First-principles data

According to PBE, CoNi2Cu3 (Pmmm) has a unit cell dimension a of 2.527 Å, a lattice parameter b of 3.527 Å, a unit cell dimension c of 7.649 Å, a ρ of 8.940 g/cm3, an average distance from each atom to its closest neighbor of 2.492 Å and a shortest nearest-neighbor distance of 2.443 Å.
At the r2SCAN level, germanium substituting for gallium (Ge_Ga) (site 1 of 2) in β-Ga2Se3 (Cc) (8.33% Ge doping) shows a unit cell dimension a of 6.743 Å, a lattice parameter b of 11.82 Å, a unit cell dimension c of 6.714 Å, an average bond length at the dopant site (4 nearest neighbors) of 2.544 Å and a lattice volume change on a per-atom basis of 1.261 %.
According to PBEsol, InGaAlN3 (P3m1) has a unit cell dimension a of 3.259 Å, a unit cell dimension c of 8.082 Å, a ρ of 5.665 g/cm3, an average distance from each atom to its closest neighbor of 1.949 Å and a shortest nearest-neighbor distance of 1.861 Å.
According to PBE+D3(BJ), P substituting for Se (site 2 of 3) in TiSn2Se6 (P-3m1) (4.17% P) has a unit cell dimension a of 3.748 Å, a unit cell dimension c of 17.64 Å, an average bond length at the dopant site (3 nearest neighbors) of 2.438 Å and a lattice volume change on a per-atom basis of -1.041 %.
At the PBEsol level, Y substituting for La in La (I4/mmm) (1 in 36) shows a unit cell dimension a of 3.619 Å, a unit cell dimension c of 5.141 Å, an average bond length at the dopant site (12 nearest neighbors) of 3.632 Å and a lattice volume change on a per-atom basis of -0.225 %.
At the LDA level, MgCdZn2O4 (P3m1) shows a unit cell dimension a of 3.272 Å, a unit cell dimension c of 10.73 Å, a ρ of 5.533 g/cm3, an average distance from each atom to its closest neighbor of 1.968 Å and a shortest nearest-neighbor distance of 1.936 Å.
According to PBE, chlorine substituting for oxygen (Cl_O) (next to 2 Al) in Ga2Al2GeO8 (C2/m) (substitution level 1/16) has a unit cell dimension a of 13.57 Å, a lattice parameter b of 3.015 Å, a unit cell dimension c of 9.891 Å, an average bond length at the dopant site (2 nearest neighbors) of 2.203 Å and a lattice volume change on a per-atom basis of 10.68 %.
At the PBE level, indium substituting for rhenium (In_Re) in PbRe2O6 (R-3m) (substitution level 1/6) shows a unit cell dimension a of 10.61 Å, a unit cell dimension c of 11.37 Å, an average bond length at the dopant site (6 nearest neighbors) of 2.150 Å and a lattice volume change on a per-atom basis of 1.598 %.